Calculated properties

crystal	symmetry	functional	calculated band gap [eV]
V-Mo-Mn compound V6MoMn	R-3m, no. 166	DFT-r2SCAN	0.00